We ran r2SCAN on interstitial H near the Ge(001)/HfO2 interface (0.1 Å into the Ge from interface 2, the lower (001) face of Ge against HfO2, bonded to 1 O at charge +1, bonded to 1 O at charge -1, Fermi level at the VBM of Ge, against H2 molecules) (remark: one site in one model; includes a wider rearrangement of the stack; its depth differs with its charge; not checked against measurements) and found that its ΔE_f, charge state +1 is -1.79 eV.

When Al(C2H5)2 adsorbed on Al-terminated Ni2Al3(10-11) is calculated with rev-vdW-DF2 (remark: this method missed its lab check), the ΔE_f (vs. Al(s), CH4(g), H2(g)) is 1.80 eV.